Simulation summary

Bi2SSe2 (space group R3m)
functional: DFT-LDA
remark: doubtful
harmonic average of the effective mass of holes over crystal directions: 1.303 m_0

MgPb₂Se₃ (space group P3̄m1, No. 164), substitutional I on the Se site (next to 6 Pb), 1 in 12
functional: LAK
remark: doubtful: it includes the strain energy of another functional's geometry
energy of substitution: 1.22 eV

TiTa₂C₂ (space group C2/c, No. 15), substitutional O on the C site, 1 in 12
functional: HSE03
density of states within about 0.4 eV of the Fermi energy: 0.414 states/eV per atom

Ti₂GaC MAX phase (space group P6₃/mmc, No. 194), substitutional Tl on the Ga site, 1 in 8
functional: r2SCAN meta-GGA
energy of substitution: 0.84 eV